First-principles data

compound, symmetry, case, method, volume per atom [Å^3/atom]
Pb4As, I4/mmm, -, LDA, 26.7
rhombohedral Ti4C3N, R-3m, "(0001) biaxial strain, ε = +1.5%", MACE-MPA-0 (machine-learned potential), 10.2